Sr₆MnN₅ (strontium manganese nitride) in P6₃/mcm by r2SCAN → mean on site force constant (Sr) 100 N/m, mean on site force constant (Mn) 423 N/m, mean on site force constant (N) 129 N/m
1T-silicon ditelluride by r2SCAN+rVV10 → mean on site force constant (Si) 100 N/m, mean on site force constant (Te) 84 N/m
BaSr₂TiO₅ (barium strontium titanium oxide) in Immm by r2SCAN → mean on site force constant (Ba) 80 N/m, mean on site force constant (Sr) 148 N/m, mean on site force constant (Ti) 307 N/m, mean on site force constant (O) 141 N/m
K₃Eu(PO₄)₂ in P2₁/m by r2SCAN → mean on site force constant (K) 49 N/m, mean on site force constant (Eu) 199 N/m, mean on site force constant (P) 984 N/m, mean on site force constant (O) 307 N/m
Hg₃Se₂Cl₂ in I2₁3 by r2SCAN+rVV10 → mean on site force constant (Hg) 99 N/m, mean on site force constant (Se) 135 N/m, mean on site force constant (Cl) 33 N/m
Sc4BCl6 in Pbam by r2SCAN → mean on site force constant (Sc) 149 N/m, mean on site force constant (B) 165 N/m, mean on site force constant (Cl) 78 N/m
Mg3PtO2(BO3)2 in C2/m by r2SCAN → mean on site force constant (Mg) 167 N/m, mean on site force constant (Pt) 740 N/m, mean on site force constant (B) 622 N/m, mean on site force constant (O) 329 N/m
Ag₂InGaTe₄ (silver indium gallium telluride) in I4̄ by r2SCAN+rVV10 → mean on site force constant (Ag) 52 N/m, mean on site force constant (In) 114 N/m, mean on site force constant (Ga) 122 N/m, mean on site force constant (Te) 114 N/m